Q: What does HSE06 give for a vacancy–vacancy defect pair (VSi–VC) in 4H-SiC (space group P63mc, #186) (4H polytype, charge -1, spin 1/2, on the quasi-cubic site of C and the quasi-cubic site of Si, about Cs symmetry, nucleus: Si with 4 C at 1.78 to 1.91 Å, 3.69 Å from the atom with the most spin, mean of 2 alike)?
A: The net spin within the atom's Voronoi cell is -0.001 electrons, the p contribution to the site's PAW-sphere spin magnetisation is -0.001 electrons and the integrated d spin density inside the atomic PAW sphere is 0.001 electrons.

Q: What does PBEsol on HSE06 geometries give for a Ge atom occupying a N lattice site (GeN) in beta-Si3N4 (charge +2, spin 1/2, on the N site with 3 Si at a mean 1.73 Å, about C1 symmetry, nucleus: Si with 3 N at 1.70 to 1.71 Å and 1 Ge at 2.23 Å, 2.23 Å from the atom with the most spin) (remark: this charge is never the stable one)?
A: The net spin within the atom's Voronoi cell is 0.028 electrons.

Task: estimate the DD-PBE0 on HSE06 geometries result for interstitial Al in diamond cubic Si (space group Fd-3m) (charge +2, spin 1/2, about Td symmetry, nucleus: Si with 4 Si at 2.36 to 2.43 Å and 1 Al at 2.77 Å, 2.77 Å from the atom with the most spin, mean of 6 alike).
Answer: net spin within the atom's Voronoi cell 0.018 electrons

Task: estimate the DD-PBE0 on HSE06 geometries result for C on Si's site next to a vacancy of Si in zinc-blende SiGe (space group F-43m) (an ordered alloy, charge +1, spin 1/2, about Cs symmetry, nucleus: Si with 4 Ge at 2.39 to 2.44 Å, 5.63 Å from the atom with the most spin) (remark: sensitive to the k-mesh).
Answer: net spin within the atom's Voronoi cell 0.020 electrons

Task: estimate the r2SCAN on HSE06 geometries result for Mg on Al's site in wurtzite AlN (space group P63mc) (charge 0, spin 1/2, about C3v symmetry, nucleus: N with 3 Al at 1.84 to 1.88 Å and 1 Mg at 1.99 Å, 3.33 Å from the atom with the most spin, mean of 3 alike).
Answer: net spin within the atom's Voronoi cell 0.046 electrons

Q: What does HSE06 give for a Na atom occupying a Hf lattice site (NaHf) in monoclinic HfO2 (space group P21/c, #14) (charge -2, spin 1/2, about C1 symmetry, nucleus: Hf with 7 O at 1.94 to 2.28 Å, 2.1 Å from the atom with the most spin) (remark: this charge is never the stable one)?
A: The net spin within the atom's Voronoi cell is -0.011 electrons, the site-projected net spin of s character (PAW sphere) is -0.001 electrons and the integrated d spin density inside the atomic PAW sphere is -0.011 electrons.

Q: What does r2SCAN on HSE06 geometries give for a C–C defect pair (CO–CO) in monoclinic Ga2O3 (charge -1, spin 1/2, on the O site with 3 Ga at a mean 1.87 Å and the O site with 3 Ga at a mean 1.87 Å, about C2h symmetry, nucleus: C with 1 C at 1.47 Å and 3 Ga at 1.99 Å, part of the defect and with the most spin, mean of 2 alike)?
A: The net spin within the atom's Voronoi cell is 0.277 electrons.

Q: What does PBEsol on HSE06 geometries give for a P atom occupying a Si lattice site (PSi) in Si2N2O (space group Cmc21, #36) (charge 0, spin 1/2, about C1 symmetry, nucleus: Si with 1 O at 1.63 Å and 3 N at 1.71 to 1.72 Å, 2.98 Å from the atom with the most spin) (remark: this charge is never the stable one)?
A: The net spin within the atom's Voronoi cell is 0.014 electrons.

Q: What does DD-PBE0 on HSE06 geometries give for a N atom occupying an O lattice site (NO) in cubic Y2O3 (charge 0, spin 1/2, about C1 symmetry, nucleus: Y with 5 O at 2.24 to 2.35 Å and 1 N at 2.32 Å, 2.32 Å from the atom with the most spin)?
A: The net spin within the atom's Voronoi cell is -0.003 electrons.

Q: What does r2SCAN on HSE06 geometries give for a Ge–F defect pair (GeSi–FO) in quartz (SiO2) (space group P3221, #154) (charge 0, spin 1/2, about C1 symmetry, nucleus: Si with 4 O at 1.60 to 1.61 Å, 3.17 Å from the atom with the most spin)?
A: The net spin within the atom's Voronoi cell is 0.005 electrons.

Task: estimate the PBEsol on HSE06 geometries result for a vacancy–vacancy defect pair (VSi–VO) in zircon-type HfSiO4 (charge -1, spin 1/2, about C1 symmetry, nucleus: Si with 4 O at 1.62 to 1.63 Å, 5.46 Å from the atom with the most spin) (remark: this charge is never the stable one).
Answer: net spin within the atom's Voronoi cell 0.001 electrons

Q: What does r2SCAN on HSE06 geometries give for a C atom occupying an O lattice site (CO) in periclase (MgO) (charge 0, spin 1, about D3d symmetry, nucleus: C with 6 Mg at 2.18 Å, part of the defect and with the most spin)?
A: The net spin within the atom's Voronoi cell is 1.442 electrons.

Task: estimate the HSE06 result for Pt on Ga's site in InGaZnO4 (space group P2/m) (Ga and Zn ordered in rows, charge +2, spin 1/2, about C1 symmetry, nucleus: Pt with 5 O at 1.85 to 2.03 Å, part of the defect and with the most spin).
Answer: net spin within the atom's Voronoi cell 0.452 electrons, site-projected net spin of s character (PAW sphere) -0.001 electrons, p contribution to the site's PAW-sphere spin magnetisation 0.009 electrons and integrated d spin density inside the atomic PAW sphere 0.424 electrons

Q: What does DD-PBE0 on HSE06 geometries give for an As atom occupying an Al lattice site (AsAl) in α-Al2O3 (space group R-3c, #167) (charge -3, spin 1/2, about C1 symmetry, nucleus: Al with 6 O at 1.85 to 2.02 Å, 2.67 Å from the atom with the most spin) (remark: this charge is never the stable one)?
A: The net spin within the atom's Voronoi cell is 0.052 electrons.

Task: estimate the HSE06 result for a vacancy–C defect pair (VO–CO) in monoclinic ZrO2 (charge -1, spin 1/2, on the O site with 4 Zr at a mean 2.21 Å and the O site with 3 Zr at a mean 2.09 Å, about C1 symmetry, nucleus: Zr with 5 O at 2.07 to 2.32 Å and 1 C at 2.10 Å, 3.47 Å from the atom with the most spin).
Answer: net spin within the atom's Voronoi cell 0.166 electrons, site-projected net spin of s character (PAW sphere) 0.009 electrons, p contribution to the site's PAW-sphere spin magnetisation 0.003 electrons, integrated d spin density inside the atomic PAW sphere 0.070 electrons and N_f↑ − N_f↓ in the atom's PAW sphere 0.001 electrons

Q: What does PBEsol on HSE06 geometries give for a N atom occupying an O lattice site (NO) in ordered Hf0.5Zr0.5O2 (space group Pc, #7) (polar orthorhombic phase, Hf and Zr in alternate (001) planes, charge 0, spin 1/2, on the O site with 2 Hf and 1 Zr at a mean 2.11 Å, about C1 symmetry, nucleus: Hf with 1 N at 2.10 Å and 6 O at 2.11 to 2.24 Å, 2.1 Å from the atom with the most spin) (remark: this charge is never the stable one)?
A: The net spin within the atom's Voronoi cell is -0.002 electrons.